Simulation summary

According to MACE-MPA-0 (machine-learned potential), EuY₂O₄I (P4/mmm) has a ΔE_f of -3.03 eV atom⁻¹. According to DFT-r2SCAN, Ag₂AuSbTe₄ (I4̄2m) has a ΔE_f of -0.03 eV atom⁻¹. According to rev-vdW-DF2, HfZrTiS₂Se₄ (Cm) has a ΔE_f of -1.43 eV atom⁻¹. At the DFT-PBEsol level, Li₅Ga₄ (P3̄m1) shows a ΔE_f of -0.35 eV atom⁻¹. According to DFT (LDA), Zr₂Fe (Cmcm) (remark: doubtful: it includes the strain energy of another functional's geometry) has a ΔE_f of -0.13 eV atom⁻¹. According to BEEF-vdW, MoIrSi (Imma) has a ΔE_f of -0.29 eV atom⁻¹. At the DFT-HSE06 level, Al₃InS₆ (Cm) shows a ΔE_f of -1.06 eV atom⁻¹. At the DFT-HSE06 level, TiP₄ (C2/m) (remark: doubtful: it includes the strain energy of another functional's geometry) shows a ΔE_f of -0.43 eV atom⁻¹. At the DFT-PBEsol level, YCo₄Sn (Cmmm) shows a ΔE_f of -0.17 eV atom⁻¹. At the SevenNet-l3i5 (machine-learned potential) level, L12 VNi₃ shows a ΔE_f of -0.20 eV atom⁻¹. At the BEEF-vdW level, Ta₂Ru₃IrAl₂ (P4mm) shows a ΔE_f of -0.66 eV atom⁻¹. At the DFT-r2SCAN level, Ta₅Ru (C2/m) shows a ΔE_f of -0.22 eV atom⁻¹. According to DFT (LDA), Zn₂Cd₃SSe₄ (Imm2) (remark: doubtful: it includes the strain energy of another functional's geometry) has a ΔE_f of -0.59 eV atom⁻¹. According to DFT-r2SCAN, K₂GeF₂Cl₄ (I4/mmm) has a ΔE_f of -2.04 eV atom⁻¹. According to optB88-vdW, CdSnBr₆ (R3̄) has a ΔE_f of -0.97 eV atom⁻¹. At the WC level, Ti₂TaSi₆ (C222) shows a ΔE_f of -0.62 eV atom⁻¹. According to DFT-PBEsol, Mg2Zn2S3Te (P3m1) has a ΔE_f of -0.89 eV atom⁻¹. At the DFT-r2SCAN level, Pt₂In₂Sn (P3̄m1) shows a ΔE_f of -0.48 eV atom⁻¹. At the DFT-PBEsol level, MgZnSi (F-43m) shows a ΔE_f of 0.01 eV atom⁻¹. At the DFT-PBEsol level, Sc₂VPO₈ (I4̄m2) shows a ΔE_f of -2.99 eV atom⁻¹. At the TM level, MgBeGe₂As₄ (I4̄) (remark: doubtful: it includes the strain energy of another functional's geometry) shows a ΔE_f of -0.16 eV atom⁻¹. At the vdW-DF-cx level, CaAgPO₄ (I4̄) shows a ΔE_f of -2.13 eV atom⁻¹. At the DFT-PBEsol level, Ca2La2Ag2SeS5 (Cm) shows a ΔE_f of -1.58 eV atom⁻¹. At the PET-OMat-S (machine-learned potential) level, In₂CrN₃ (C2/m) shows a ΔE_f of 0.18 eV atom⁻¹.